atomic sulfur (one atom) on free-standing pristine ML 1H-MoS$_2$ / HSE06-D3(BJ) on r2SCAN+rVV10 geometries (remark: barely checked against measurements) / binding energy (at its deepest site, against the free atom, positive if bound): 2.08 eV
Cu (Fm$\bar{3}$m), Co_Cu + C_i defect complex, 4.03 Å pair in a 108-site cell, 1 host atom common to both first shells, C–Cu coordination number 6 / DFT (r2SCAN) (remark: not checked against measurements; a lower filling of the d orbitals may be missing) / binding energy (positive if they attract): 0.005 eV
Ru (P6$_3$/mmc), F(off-centre, vacant Ru site)–S(Ru site) pair, 96-site cell, d$_{pair}$ = 2.58 Å, site-to-site distance 2.65 Å, no host neighbors in common, CN(F–Ru) = 2 / DFT (r2SCAN) (remark: this method missed its lab check on indium's pairs in Cu and Ag; may include binding to the vacancy beside F; the interaction reaches far, so further shells and periodic images may matter) / binding energy (positive if they attract): 1.414 eV
one gallium atom on an unsupported 1T-ZrS$_2$ monolayer with two sulfur vacancies, one on each side, at the closest possible distance / RPBE on r2SCAN+rVV10 geometries (remark: the same calculation in r2SCAN+rVV10 missed its lab check; the empty opening is metastable) / binding energy (at its deepest site, against the free atom, positive if bound): 1.82 eV / energy relative to an adatom on the pristine sheet (at its deepest site): 0.25 eV
one Y atom on free-standing monolayer 1H-MoS2 with Re in place of one Mo / rev-vdW-DF2 on r2SCAN+rVV10 geometries (remark: the same calculation in r2SCAN+rVV10 missed its lab check; a lower state that displaces an atom of the sheet isn't counted) / binding energy (at its deepest site, against the free atom, positive if bound): 3.12 eV / energy relative to an adatom on the pristine sheet (at its deepest site): -0.58 eV
single Ta adatom on free-standing pristine monolayer 1H-MoS$_2$ under 4% biaxial tensile strain / HSE06+rVV10 on r2SCAN+rVV10 geometries (remark: the same calculation in r2SCAN+rVV10 missed its lab check) / binding energy (at its deepest site, against the free atom, positive if bound): 5.66 eV
one Zr atom on free-standing monolayer 1H-MoTe2 with one Te vacancy in the upper face / rev-vdW-DF2 on r2SCAN+rVV10 geometries (remark: the same calculation in r2SCAN+rVV10 missed its lab check) / binding energy (at its deepest site, against the free atom, positive if bound): 7.11 eV / energy relative to the free atom (at the transition state for passing through): -2.38 eV / energy relative to an adatom on the pristine sheet (at its deepest site): -4.72 eV / energy relative to an adatom on the pristine sheet (at the transition state for passing through): 0.01 eV
Ir (Fm$\bar{3}$m), defect pair of silicon and off-center oxygen, each replacing one iridium atom,, 108-atom host supercell / PBEsol on rescaled r2SCAN geometries (remark: the same calculation in r2SCAN missed its lab check on indium's pairs in Cu and Ag; may include binding to the vacancy beside O; the interaction reaches far, so further shells and periodic images may matter) / binding energy (of the most stable configuration found, positive if they attract): 1.234 eV
single Ti atom on unsupported pristine monolayer hexagonal BN at 6% equibiaxial tensile strain / RPBE on r2SCAN+rVV10 geometries (remark: the same calculation in r2SCAN+rVV10 missed its lab check) / binding energy (at its deepest site, against the free atom, positive if bound): 0.71 eV / energy relative to the free atom (at the transition state for passing through): 2.44 eV
NiSi (Pnma), C-O pair (C off-centre on a vacant Ni site and O off-centre on a vacant Ni site), MnP type structure, 96-site supercell / RPBE on rescaled r2SCAN geometries (remark: not checked against measurements; may include binding to the vacancies beside the guests; the two sharing one site, which wasn't tried, may be lower; the interaction reaches far, so further shells and periodic images may matter) / binding energy (of the most stable configuration found, positive if they attract): 1.351 eV
isolated Mg atom on substrate-free 1H-WSe$_2$ single layer with two side-by-side through-thickness Se divacancies / RPBE on r2SCAN+rVV10 geometries (remark: the same calculation in r2SCAN+rVV10 missed its lab check) / binding energy (at its deepest site, against the free atom, positive if bound): 1.24 eV / energy relative to the free atom (at the transition state for passing through): 0.49 eV / energy relative to an adatom on the pristine sheet (at its deepest site): -1.29 eV / energy relative to an adatom on the pristine sheet (at the transition state for passing through): 0.43 eV
one H atom on free-standing monolayer 1H-MoS2 with one S vacancy in the upper face / r2SCAN+rVV10 (remark: barely checked against measurements) / binding energy (at its deepest site, against the free atom, positive if bound): 2.68 eV / energy relative to ½ H2 (at its deepest site): -0.35 eV / energy relative to an adatom on the pristine sheet (at its deepest site): -1.92 eV
Rh (Fm$\bar{3}$m), Ti_Rh + N_i defect complex, 108-site supercell, pair separation 2.03 Å, 4 common host neighbors, N coordinated by 5 Rh / RPBE on rescaled r2SCAN geometries (remark: not checked against measurements; the interaction reaches far, so further shells and periodic images may matter) / binding energy (positive if they attract): 0.355 eV
one C atom on free-standing monolayer h-BN with a tetravacancy centred on a missing N (the N and its three neighbours) whose 6 edge atoms are O / RPBE-D3(0) on r2SCAN+rVV10 geometries (remark: barely checked against measurements; the atom pulls one of the sheet's from its place) / binding energy (at its deepest site, against the free atom, positive if bound): 3.86 eV / energy relative to an adatom on the pristine sheet (at its deepest site): -2.83 eV
one O atom on free-standing monolayer h-BN with a four-atom hole (one N and its three neighbours) whose 6 rim atoms are replaced by O / r2SCAN+rVV10 (remark: barely checked against measurements) / binding energy (at its deepest site, against the free atom, positive if bound): 1.92 eV / energy relative to ½ O2 (at its deepest site): 0.88 eV / energy relative to an adatom on the pristine sheet (at its deepest site): -0.38 eV
single Nb atom on freestanding 1H-WS$_2$ monolayer with two adjacent S vacancies in the top S layer / r2SCAN+rVV10 (remark: this method missed its lab check) / binding energy (at its deepest site, against the free atom, positive if bound): 5.79 eV / energy relative to the free atom (at the transition state for passing through): -1.54 eV / energy relative to bulk Nb (at its deepest site): 0.97 eV / energy relative to bulk Nb (at the transition state for passing through): 5.22 eV / energy relative to an adatom on the pristine sheet (at its deepest site): -3.72 eV / energy relative to an adatom on the pristine sheet (at the transition state for passing through): 0.52 eV
Mo (Im-3m), Ti-Cl pair (Ti on Mo's site and Cl on Mo's site), 108-site supercell, 2.40 Å apart, on lattice sites 2.73 Å apart, sharing 1 host neighbour / PBEsol on rescaled r2SCAN geometries (remark: the same calculation in r2SCAN missed its lab check on indium's pairs in Cu and Ag) / binding energy (positive if they attract): 0.093 eV
one Cl atom on freestanding graphene with a di-vacancy / HSE06-D3(BJ) on r2SCAN+rVV10 geometries (remark: barely checked against measurements) / binding energy (at its deepest site, against the free atom, positive if bound): 1.33 eV / energy relative to ½ Cl2 (at its deepest site): -0.01 eV / energy relative to an adatom on the pristine sheet (at its deepest site): -0.65 eV
one calcium atom on an unsupported 1T-PtSe$_2$ monolayer with two selenium vacancies, one on each side, at the closest possible distance / rev-vdW-DF2 on r2SCAN+rVV10 geometries (remark: the same calculation in r2SCAN+rVV10 missed its lab check) / binding energy (at its deepest site, against the free atom, positive if bound): 4.53 eV / energy relative to the free atom (at the transition state for passing through): -3.17 eV / energy relative to an adatom on the pristine sheet (at its deepest site): -2.10 eV / energy relative to an adatom on the pristine sheet (at the transition state for passing through): -0.75 eV
RuAl (Pm$\bar{3}$m), pair of hydrogen and oxygen interstitials, CsCl prototype, 108-site cell, d = 2.99 Å, non-overlapping host neighbour shells, H neighbours: 2 Ru + 2 Al, O neighbours: 2 Al + 2 Ru / DFT (r2SCAN) (remark: not checked against measurements) / binding energy (positive if they attract): -0.030 eV
single chlorine atom on a suspended single-layer 1H-MoS$_2$ membrane with one sulfur atom missing from its upper side / RPBE-D3(0) on r2SCAN+rVV10 geometries (remark: barely checked against measurements) / binding energy (at its deepest site, against the free atom, positive if bound): 2.83 eV / energy relative to ½ Cl2 (at its deepest site): -1.53 eV / energy relative to an adatom on the pristine sheet (at its deepest site): -1.98 eV
one K atom on suspended single-layer 1H-MoTe$_2$ containing one Mo vacancy / rev-vdW-DF2 on r2SCAN+rVV10 geometries (remark: the same calculation in r2SCAN+rVV10 missed its lab check) / binding energy (at its deepest site, against the free atom, positive if bound): 2.13 eV / energy relative to the free atom (at the transition state for passing through): 0.48 eV / energy relative to an adatom on the pristine sheet (at its deepest site): -0.93 eV / energy relative to an adatom on the pristine sheet (at the transition state for passing through): 1.68 eV
single Cd adatom on a free-standing pristine 1T-TiS$_2$ monolayer / HSE06+rVV10 on r2SCAN+rVV10 geometries (remark: the same calculation in r2SCAN+rVV10 missed its lab check) / binding energy (at its deepest site, against the free atom, positive if bound): 0.37 eV / energy relative to the free atom (at the transition state for passing through): 2.45 eV
one aluminum atom on an unsupported 1T-SnS$_2$ monolayer with two sulfur vacancies, one on each side, at the closest possible distance / rev-vdW-DF2 on r2SCAN+rVV10 geometries (remark: the same calculation in r2SCAN+rVV10 missed its lab check; a lower state that displaces an atom of the sheet isn't counted) / binding energy (at its deepest site, against the free atom, positive if bound): 3.28 eV